Computed values

At the HSE06 level, In5AlSb6 (Pm) shows a mean distance from the Sb site to its 4 nearest neighbours of 2.806 Å.
According to r2SCAN, Ga5Al3Sb5As3 (Pm) has a mean distance from the Sb site to its 4 nearest neighbours of 2.683 Å.
At the r2SCAN level, In2Ga2Sb3As (Pm) shows a mean distance from the Sb site to its 4 nearest neighbours of 2.730 Å.
At the r2SCAN level, Sn2Sb2O7 (C2/m) shows a mean distance from the Sb site to its 4 nearest neighbours of 2.008 Å.